Calculated properties

formula, space group, system, functional, result
CoPdSi₂ (100), P2₁, thickness t = 9.3 Å, PBE, mean NN distance 2.376 Å; film thickness (nucleus to nucleus) 7.720 Å; smallest interatomic separation 2.301 Å
Bi₅S₆Sb₃Se₆, -, 2D sheet, rVV10, mean NN distance 2.713 Å; thickness t measured between outermost atomic centres 11.10 Å; unit-cell parameter a 4.063 Å; unit cell dimension b 11.39 Å; mean nearest-neighbour (NN) distance of bismuth for a coordination number of 3 2.797 Å; mean nearest-neighbour (NN) distance of antimony for a coordination number of 3 2.677 Å